Computed values

At the DFT (r2SCAN) level, the Y3CuAl3Si2(10-10) surface in P-62m, no. 189 (5.9 Å thick film) shows a surface energy of 1.27 J/m^2.
At the DFT (LDA) level, the (100) surface of InGaAl3P5 in Imm2 (7.8 Å film) (remark: doubtful: it includes the strain energy of another functional's geometry) shows a surface energy of 1.00 J/m^2.